First-principles data

Task: estimate the PBE0 result for a F_i-Ca_Hf pair in monoclinic hafnia (space group P21/c) (remark: Ca_Hf–F_i can rearrange into a lower defect; F_i can rearrange into a lower defect).
Answer: binding energy E_b (positive means attraction) for (Ca_Hf-F_i)′′′ formed from Ca_Hf′′ + F_i′ 0.12 eV